Computed values

WBC (Pnma) by r2SCAN -> bulk modulus B_0 295 GPa
CsCl-type AlSc by r2SCAN -> bulk modulus B_0 82 GPa